Simulation summary

Q: What does r²SCAN+D3(BJ) give for monoclinic ZrSn3Te7S [Pm, no. 6] (remark: doubtful: it includes the strain energy of another functional's geometry)?
A: The mixing energy relative to ZrSn3S8 and ZrSn3Te8 in the P2/m structure is 13.35 meV per atom.